Simulation summary

Compound & Symmetry & Functional & Result \\
\hline
monoclinic CsNaFe$_{2}$O$_{4}$ & #4 & PBE & largest atomic moment 3.17 μB; magnetisation 0.00 T; lead of parallel spins over the best other order -666 meV per magnetic atom \\
monoclinic CsPbO(CO$_{3}$) & #5 & r²SCAN & volume 23.9 Å³ per atom \\